Computed values

formula, symmetry, theory, bulk modulus K [GPa]
ZrMg2GeO6, R3, r2SCAN, 193